gaseous P(SH), name: (sulfanyl)phosphorus
functional: binary-encounter-Bethe (BEB) theory on G0W0 levels//ωB97X-D3(BJ)
remark: not checked against measurements; a ground state's spin is unsure
total electron-impact ionization cross section Q_ion(10 eV): 0.236 Å²
total electron-impact ionization cross section Q_ion(12 eV): 0.849 Å²
total electron-impact ionization cross section Q_ion(15 eV): 2.22 Å²
total electron-impact ionization cross section Q_ion(20 eV): 4.28 Å²
total electron-impact ionization cross section Q_ion(30 eV): 6.78 Å²
total electron-impact ionization cross section Q_ion(50 eV): 8.24 Å²

gaseous AlCl2(NHtBu), name: (tert-butylamido)dichloroaluminium
functional: binary-encounter-Bethe (BEB) theory on G0W0 levels//ωB97X-D3(BJ)
remark: not checked against measurements
total electron-impact ionization cross section Q_ion(10 eV): 0.0582 Å²
total electron-impact ionization cross section Q_ion(12 eV): 0.366 Å²
total electron-impact ionization cross section Q_ion(15 eV): 2.80 Å²
total electron-impact ionization cross section Q_ion(20 eV): 8.33 Å²
total electron-impact ionization cross section Q_ion(30 eV): 16.0 Å²
total electron-impact ionization cross section Q_ion(50 eV): 22.1 Å²

gaseous InOCl, name: chlorooxoindium
functional: binary-encounter-Bethe (BEB) theory on G0W0 levels//ωB97X-D3(BJ)
remark: not checked against measurements
total electron-impact ionization cross section Q_ion(10 eV): 0.0184 Å²
total electron-impact ionization cross section Q_ion(12 eV): 0.434 Å²
total electron-impact ionization cross section Q_ion(15 eV): 1.56 Å²
total electron-impact ionization cross section Q_ion(20 eV): 3.60 Å²
total electron-impact ionization cross section Q_ion(30 eV): 6.23 Å²
total electron-impact ionization cross section Q_ion(50 eV): 8.70 Å²

gaseous AlCl2(NHMe), name: dichloro(methylamido)aluminium
functional: binary-encounter-Bethe (BEB) theory on G0W0 levels//ωB97X-D3(BJ)
remark: not checked against measurements
total electron-impact ionization cross section Q_ion(10 eV): 0.0236 Å²
total electron-impact ionization cross section Q_ion(12 eV): 0.281 Å²
total electron-impact ionization cross section Q_ion(15 eV): 1.94 Å²
total electron-impact ionization cross section Q_ion(20 eV): 5.54 Å²
total electron-impact ionization cross section Q_ion(30 eV): 10.4 Å²
total electron-impact ionization cross section Q_ion(50 eV): 14.2 Å²

gaseous GeCl2(SMe2), name: dichloro(dimethyl sulfide)germanium
functional: binary-encounter-Bethe (BEB) theory on G0W0 levels//ωB97X-D3(BJ)
remark: not checked against measurements
total electron-impact ionization cross section Q_ion(10 eV): 0.206 Å²
total electron-impact ionization cross section Q_ion(12 eV): 1.25 Å²
total electron-impact ionization cross section Q_ion(15 eV): 4.14 Å²
total electron-impact ionization cross section Q_ion(20 eV): 9.20 Å²
total electron-impact ionization cross section Q_ion(30 eV): 15.9 Å²
total electron-impact ionization cross section Q_ion(50 eV): 20.7 Å²

gaseous GeI2, name: diiodogermylene
functional: binary-encounter-Bethe (BEB) theory on G0W0 levels//ωB97X-D3(BJ)
remark: not checked against measurements
total electron-impact ionization cross section Q_ion(10 eV): 0.369 Å²
total electron-impact ionization cross section Q_ion(12 eV): 2.26 Å²
total electron-impact ionization cross section Q_ion(15 eV): 5.47 Å²
total electron-impact ionization cross section Q_ion(20 eV): 9.39 Å²
total electron-impact ionization cross section Q_ion(30 eV): 13.6 Å²
total electron-impact ionization cross section Q_ion(50 eV): 15.5 Å²

gaseous Hf(NMe2)3(NSi2H6), name: tris(dimethylamido)(disilylamido)hafnium
functional: binary-encounter-Bethe (BEB) theory on G0W0 levels//ωB97X-D3(BJ)
remark: not checked against measurements
total electron-impact ionization cross section Q_ion(10 eV): 0.922 Å²
total electron-impact ionization cross section Q_ion(12 eV): 2.60 Å²
total electron-impact ionization cross section Q_ion(15 eV): 7.17 Å²
total electron-impact ionization cross section Q_ion(20 eV): 16.8 Å²
total electron-impact ionization cross section Q_ion(30 eV): 30.1 Å²
total electron-impact ionization cross section Q_ion(50 eV): 40.2 Å²

gaseous ZnMe(vinyl), name: methyl(vinyl)zinc
functional: binary-encounter-Bethe (BEB) theory on Hartree-Fock orbitals with an ωB97M-V threshold
remark: not checked against measurements
total electron-impact ionization cross section Q_ion(10 eV): 0.0879 Å²

gaseous LaOCl, name: chlorooxolanthanum
functional: binary-encounter-Bethe (BEB) theory on G0W0 levels//ωB97X-D3(BJ)
remark: not checked against measurements
total electron-impact ionization cross section Q_ion(10 eV): 0.184 Å²
total electron-impact ionization cross section Q_ion(12 eV): 1.39 Å²
total electron-impact ionization cross section Q_ion(15 eV): 3.47 Å²
total electron-impact ionization cross section Q_ion(20 eV): 6.06 Å²
total electron-impact ionization cross section Q_ion(30 eV): 9.21 Å²
total electron-impact ionization cross section Q_ion(50 eV): 11.8 Å²

gaseous SbH2(tBu), name: (tert-butyl)dihydridoantimony
functional: binary-encounter-Bethe (BEB) theory on G0W0 levels//ωB97X-D3(BJ)
remark: not checked against measurements
total electron-impact ionization cross section Q_ion(10 eV): 0.284 Å²
total electron-impact ionization cross section Q_ion(12 eV): 1.06 Å²
total electron-impact ionization cross section Q_ion(15 eV): 3.23 Å²
total electron-impact ionization cross section Q_ion(20 eV): 7.48 Å²
total electron-impact ionization cross section Q_ion(30 eV): 13.2 Å²
total electron-impact ionization cross section Q_ion(50 eV): 17.2 Å²

gaseous In(O)Me, name: methyloxoindium
functional: binary-encounter-Bethe (BEB) theory on G0W0 levels//ωB97X-D3(BJ)
remark: not checked against measurements
total electron-impact ionization cross section Q_ion(10 eV): 0.239 Å²
total electron-impact ionization cross section Q_ion(12 eV): 0.898 Å²
total electron-impact ionization cross section Q_ion(15 eV): 1.94 Å²
total electron-impact ionization cross section Q_ion(20 eV): 3.89 Å²
total electron-impact ionization cross section Q_ion(30 eV): 6.57 Å²
total electron-impact ionization cross section Q_ion(50 eV): 9.07 Å²

gaseous SiH(NHMe), name: hydrido(methylamido)silicon
functional: binary-encounter-Bethe (BEB) theory on G0W0 levels//ωB97X-D3(BJ)
remark: not checked against measurements
total electron-impact ionization cross section Q_ion(10 eV): 0.333 Å²
total electron-impact ionization cross section Q_ion(12 eV): 1.08 Å²
total electron-impact ionization cross section Q_ion(15 eV): 2.31 Å²
total electron-impact ionization cross section Q_ion(20 eV): 4.54 Å²
total electron-impact ionization cross section Q_ion(30 eV): 7.50 Å²
total electron-impact ionization cross section Q_ion(50 eV): 9.56 Å²